Simulation summary

In$_2$MnHgF$_6$ in No. 225 was studied in PBEsol+U, where its maximum spin magnetic moment on a single atom equals 4.594 Bohr magnetons.